Simulation summary

At the DFT-r2SCAN level, LaPdGa2Si (I4mm) shows a wavenumber of the lowest-lying optical phonon at the Brillouin zone centre (negative if imaginary) of 97.58 cm^-1.
According to DFT-PBEsol, Hf2CSe (R3m) has a wavenumber of the lowest-lying optical phonon at the Brillouin zone centre (negative if imaginary) of 138.8 cm^-1, a phonon resistivity ρph perpendicular to c at T = 300 K of 21.47 μΩ-cm, an e-ph resistivity at 300 K (I ∥ c) of 32.58 μΩ-cm, an electron-phonon mass enhancement parameter λ of 0.124 and a mean free path of electrons at 300 K of 21.14 nm.
At the SevenNet-l3i5 (machine-learned potential) level, ErScO2 (R-3m) shows a wavenumber of the lowest-lying optical phonon at the Brillouin zone centre (negative if imaginary) of 107.7 cm^-1.
According to PET-MAD-S 1.6 (machine-learned potential), Mg2HgZnSe4 (P-4m2) has a wavenumber of the lowest-lying optical phonon at the Brillouin zone centre (negative if imaginary) of 29.30 cm^-1, a direction-averaged lattice contribution to the thermal conductivity at 300 K of 2.249 W m⁻¹ K⁻¹, a κL (⊥ c, 300 K) of 2.891 W m⁻¹ K⁻¹, a c-axis κ_lat at 300 K of 0.964 W m⁻¹ K⁻¹ and an isotopically pure lattice thermal conductivity κ_pure at 300 K, averaged over x, y and z of 2.333 W m⁻¹ K⁻¹.
According to rVV10, C2Br4S2 (P21/c) has a wavenumber of the lowest-lying optical phonon at the Brillouin zone centre (negative if imaginary) of 22.37 cm^-1.
According to PET-MAD-S 1.6 (machine-learned potential), BaInGa3 (I-4m2) (biaxially strained by +1% in the (001) plane) has a wavenumber of the lowest-lying optical phonon at the Brillouin zone centre (negative if imaginary) of 61.80 cm^-1.
At the DFT-r2SCAN level, BaCu3O4 (Cmmm) shows a wavenumber of the lowest-lying optical phonon at the Brillouin zone centre (negative if imaginary) of 110.6 cm^-1.
According to DFT-PBEsol, Pb4Ge3Sn (R3m) has a wavenumber of the lowest-lying optical phonon at the Brillouin zone centre (negative if imaginary) of 16.86 cm^-1.